TaNbP2 (Imm2), (100) surface, 5.0 Å film by DFT-PBE => surface energy 2.29 J/m²
(0001) Ir₂Ni surface (No. 164), 19.2 Å thick by DFT-PBE => surface energy 1.97 J/m²
(11-20) CuGaS₂ surface (No. 156), 3.7 Å thick by SevenNet-0 (machine-learned potential) => surface energy 0.19 J/m²
TiVMnFe (P4mm), (110) surface, 8.1 Å film by PET-OMat-S (machine-learned potential) => surface energy 2.61 J/m²
(010) HfZrO₄ surface (No. 65), 13.8 Å thick by DFT-PBE => surface energy 0.87 J/m²
Li3YBi2 (P-3m1), (10-10) surface, 8.1 Å film by PET-OMAD-S (machine-learned potential) => surface energy 0.84 J/m²
(001) TiN surface, 16.8 Å thick by PET-OMat-S (machine-learned potential) => surface energy 1.11 J/m²
(100) HfTiO₄ surface (No. 119), 7.7 Å thick by rSCAN (remark: doubtful: it includes the strain energy of another functional's geometry) => surface energy 0.89 J/m²
delta-AuSn (P63/mmc), (10-10) surface, 15.0 Å film by DFT-PBEsol => surface energy 0.69 J/m²
(100) Fe₄Co surface (No. 12), 5.7 Å thick by DFT-PBEsol => surface energy 3.07 J/m²
β1-Cu3Al (Fm-3m), (110) surface, 4.1 Å film by PET-MAD-S 1.6 (machine-learned potential) => surface energy 1.61 J/m²
(11-20) Sn₂SSe surface (No. 166), 10.5 Å thick by DFT-r2SCAN => surface energy 0.39 J/m²
(100) CdZn₂Te₃ surface (No. 119), 6.6 Å thick by DFT-PBEsol => surface energy 0.32 J/m²
MnP-type CrP (Pnma), (001) surface, 11.9 Å film by DFT-PBE (remark: doubtful) => surface energy 2.09 J/m²
(110) WMoN surface (No. 74), 5.9 Å thick by DFT-PBEsol => surface energy 3.04 J/m²
(010) TiW surface (No. 65), 6.8 Å thick by MACE-MPA-0 (machine-learned potential) => surface energy 2.29 J/m²